Simulation summary

Al1 In1 O3 (space group R3c, #161), +1.5% biaxial strain in the (0001) plane; PBE0@PBE; calculated smallest direct gap: 4.356 eV
Al5P3As2 (space group I-4m2), -1.5% biaxial strain in the (110) plane; HSEsol; calculated smallest direct gap: 2.074 eV